Computed values

We ran r2SCAN+rVV10 on the band of the Si-O stretch of OH bonded to Hf and Si (one mode per cell) at the reacting site after the step O-H* + HfCl4 → O-HfCl3* + HCl on α-cristobalite SiO2(101) with 4.9 single silanols per nm² (1.6 nm² cell) (remark: the product may have lower forms) and found that its average length of the bonds undergoing the stretching vibration is 1.675 Å and its axial component of the bond's Cartesian interatomic force constant is 18.7 eV/Å².